Simulation summary

Crystal; Symmetry; Case; Theory; Remark; Density of states within about 0.4 eV of the Fermi level [states/eV per atom]
Al3AuLa2Zn4; P-4m2; silicon atom occupying an aluminum lattice site (5-fold site), 1 in every 12 substituted; BEEF-vdW; -; 0.476
S3Se3Sn4Te2; Pm; -; r2SCAN; -; 0.189
BiP2Sc3; P63/mmc; -; r2SCAN+SOC; -; 0.369
Sc4SiAsS2; P2/m; Sn substituting for As, 1 in 4; LDA; doubtful: the average over energy may be far from the value at the Fermi level itself, and can even change the other way; 0.304